{"formula": "amorphous SiO2 with 4.1 OH per nm²", "case": "surface O atom (bonded to Si, and to Hf of the adsorbate; 0.4 Å below the adsorbate-free surface's top heavy atom) beside the adsorbed product of the step O-H* + O-Hf(NEtMe)3* → (O)2Hf(NEtMe)2* + HNEtMe (earlier: Hf(NEtMe)4 binds at O-H and loses NEtMe as HNEtMe), coverage 0.69 per nm²", "xc": "r2SCAN on r2SCAN+rVV10 geometries", "remark": "one small patch, and a learned potential made the glass; the surface is metastable, as it has a lower form; the product may have lower forms", "Bader charge of O (ground state) [e]": -1.48, "Bader charge of O (with the core hole, counting its charge) [e]": -0.83}